DFT results

the gas-phase dissociation AlCl2(OEt) → AlCl(OEt) + Cl was studied in r2SCAN-D4//ωB97X-D3(BJ) (remark: not checked against measurements), where its bond dissociation energy D_0 equals 4.95 eV.
Within PBE0-D3(BJ)//ωB97X-D3(BJ), bond scission in a free LaCl3(OH2) molecule to form LaCl3 and H2O (remark: not checked against measurements) is found to have a bond dissociation energy D_0 of 0.97 eV.
Within ωB97M-V//ωB97X-D3(BJ), the fragmentation of BaBr into barium and bromine atoms in the vapor phase (remark: not checked against measurements) is found to have a bond dissociation energy D_0 of 3.86 eV.
the gas-phase dissociation IrMe → Ir + CH3 was studied in B2GP-PLYP-D3(BJ)//ωB97X-D3(BJ) (remark: not checked against measurements), where its bond dissociation energy D_0 equals 2.86 eV.
Within B2GP-PLYP-D3(BJ)//ωB97X-D3(BJ), the gas-phase dissociation MeOCH2CH2OMe → CH3OCH2CH2OCH2 + H (parent molecule: 1,2-dimethoxyethane) (remark: not checked against measurements) is found to have a bond dissociation energy D_0 of 4.00 eV.
Within ωB97M-V//ωB97X-D3(BJ), the gas-phase dissociation RuMe(CO)2 → Ru(CO)2 + CH3 (remark: not checked against measurements) is found to have a bond dissociation energy D_0 of 2.30 eV.
Within ωB97M-V//ωB97X-D3(BJ), the gas-phase dissociation RuMeCl3 → RuCl3 + CH3 (remark: not checked against measurements; a ground state's spin is unsure) is found to have a bond dissociation energy D_0 of 2.05 eV.
Within PBE0-D3(BJ)//ωB97X-D3(BJ), the gas-phase dissociation Hdmae → dmae + H (parent molecule: 2-dimethylaminoethanol, dmae: 2-dimethylaminoethoxyl radical) (remark: not checked against measurements) is found to have a bond dissociation energy D_0 of 4.17 eV.
Within r2SCAN-D4//ωB97X-D3(BJ), the gas-phase dissociation BH(NMe2)2 → B(NMe2)2 + H (remark: not checked against measurements) is found to have a bond dissociation energy D_0 of 4.27 eV.
the gas-phase dissociation SnCl(OH)2 → SnCl(OH) + OH was studied in ωB97M-V//ωB97X-D3(BJ) (remark: not checked against measurements), where its bond dissociation energy D_0 equals 1.75 eV.
the gas-phase dissociation Si(OH)(OEt) → Si(OH) + OEt was studied in r2SCAN-D4//ωB97X-D3(BJ) (remark: not checked against measurements; a structure keeps a stray imaginary mode), where its bond dissociation energy D_0 equals 4.54 eV.
the gas-phase dissociation SiH2(PMe3) → SiH2 + PMe3 was studied in CCSD(T)//ωB97X-D3(BJ) (remark: not checked against measurements), where its bond dissociation energy D_0 equals 1.61 eV.
Within ωB97M-V//ωB97X-D3(BJ), the gas-phase bond fission of AlH3(OH2) yielding AlH2(OH2) + H (remark: not checked against measurements) is found to have a bond dissociation energy D_0 of 3.80 eV.
the gas-phase dissociation Si(O)Me2 → SiMe2 + O was studied in PBE0-D3(BJ)//ωB97X-D3(BJ) (remark: not checked against measurements), where its bond dissociation energy D_0 equals 6.48 eV.
the gas-phase bond fission of ClNO yielding NO + Cl was studied in B2GP-PLYP-D3(BJ)//ωB97X-D3(BJ) (remark: not checked against measurements), where its bond dissociation energy D_0 equals 1.47 eV.
Ni–NH3 bond cleavage in gas-phase Ni(NH3) was studied in PBE0-D3(BJ)//ωB97X-D3(BJ) (remark: not checked against measurements; a ground state's spin is unsure), where its bond dissociation energy D_0 equals 0.68 eV.
Within PBE0-D3(BJ)//ωB97X-D3(BJ), the gas-phase dissociation NbF2Cl2 → NbF2Cl + Cl (remark: not checked against measurements) is found to have a bond dissociation energy D_0 of 4.09 eV.
Within B2GP-PLYP-D3(BJ)//ωB97X-D3(BJ), the gas-phase dissociation Mo(EtCp)2 → Mo(EtCp) + EtCp (remark: not checked against measurements) is found to have a bond dissociation energy D_0 of 5.82 eV.
the gas-phase dissociation Al(acac) → Al + acac (acac: acetylacetonato) was studied in r2SCAN-D4//ωB97X-D3(BJ) (remark: not checked against measurements), where its bond dissociation energy D_0 equals 5.07 eV.
the gas-phase dissociation TiF(NMe2) → Ti(NMe2) + F was studied in PBE0-D3(BJ)//ωB97X-D3(BJ) (remark: not checked against measurements; a ground state's spin is unsure), where its bond dissociation energy D_0 equals 6.37 eV.
the gas-phase dissociation BCl2(SMe) → BCl(SMe) + Cl was studied in CCSD(T)//ωB97X-D3(BJ) (remark: not checked against measurements), where its bond dissociation energy D_0 equals 5.02 eV.
Within ωB97M-V//ωB97X-D3(BJ), the gas-phase dissociation La(SH)3 → La(SH)2 + SH (remark: not checked against measurements) is found to have a bond dissociation energy D_0 of 4.15 eV.
the gas-phase dissociation HiPr-amd → (CH3)2CHNC(CH3)NH + iPr (parent molecule: N,N'-diisopropylacetamidine) was studied in r2SCAN-D4//ωB97X-D3(BJ) (remark: not checked against measurements), where its bond dissociation energy D_0 equals 3.01 eV.
the gas-phase dissociation PhPO3H2 → C6H6O2P (SMILES O=[P](O)c1ccccc1) + OH (parent molecule: phenylphosphonic acid) was studied in ωB97M-V//ωB97X-D3(BJ) (remark: not checked against measurements), where its bond dissociation energy D_0 equals 5.07 eV.
Within CCSD(T)//ωB97X-D3(BJ), the gas-phase bond fission of WCl3(OH) yielding WCl2(OH) + Cl (remark: not checked against measurements) is found to have a bond dissociation energy D_0 of 3.68 eV.
the gas-phase dissociation AlMe(NiPr2) → AlMe + NiPr2 was studied in ωB97M-V//ωB97X-D3(BJ) (remark: not checked against measurements), where its bond dissociation energy D_0 equals 2.15 eV.
Within PBE0-D3(BJ)//ωB97X-D3(BJ), the gas-phase bond fission of SnI4 yielding SnI3 + I (remark: not checked against measurements) is found to have a bond dissociation energy D_0 of 2.26 eV.
Within B2GP-PLYP-D3(BJ)//ωB97X-D3(BJ), the gas-phase dissociation BCl3(SMe2) → BCl2(SMe2) + Cl (remark: not checked against measurements) is found to have a bond dissociation energy D_0 of 4.70 eV.
Within ωB97M-V//ωB97X-D3(BJ), the fragmentation of CBr into carbon and bromine atoms in the vapor phase (remark: not checked against measurements) is found to have a bond dissociation energy D_0 of 3.32 eV.
the gas-phase dissociation Zn(allyl)2 → Zn(allyl) + allyl was studied in ωB97M-V//ωB97X-D3(BJ) (remark: not checked against measurements), where its bond dissociation energy D_0 equals 2.35 eV.
Within B2GP-PLYP-D3(BJ)//ωB97X-D3(BJ), the gas-phase bond fission of CHClI2 yielding CHI2 + Cl (remark: not checked against measurements) is found to have a bond dissociation energy D_0 of 3.06 eV.
the gas-phase dissociation GaMe3(OH2) → GaMe2(OH2) + CH3 was studied in r2SCAN-D4//ωB97X-D3(BJ) (remark: not checked against measurements), where its bond dissociation energy D_0 equals 3.06 eV.